Calculated properties

formula  symmetry  system  method  result
ZrSnTaSe4Te2  No. 8  -  PET-OMAD-S (machine-learned potential)  ΘD (elastic) 167.8 K
CdHgZn4Se2Te4  No. 3  -  HISS  calculated band-gap energy 1.03 eV
WRu2Ni  No. 123  -  r2SCAN+rVV10  ΔHf -0.03 eV per atom
Ba4Pd4Te3Se  No. 44  +3% biaxial strain in the (010) plane, other dimensions held  DFT-r2SCAN  E_strained − E_unstrained 23.86 meV per atom; avg. in-plane stress (+ = tension) 4.121 GPa